Computed values

| Compound | Space group | Theory | Density of states within about 0.2 eV of the Fermi level [states/eV per atom] | Mean Fermi velocity [10⁵ m/s] | Shear modulus (Hill average) [GPa] | Young's modulus (Hill average) [GPa] | Elastic constant C11 [GPa] | Elastic constant C12 [GPa] |
|---|---|---|---|---|---|---|---|---|
| MgZrCuZn | F4̄3m | HSE06 | 0.354 | 6.959 | 53.64 | 135.1 | 139.4 | 70.88 |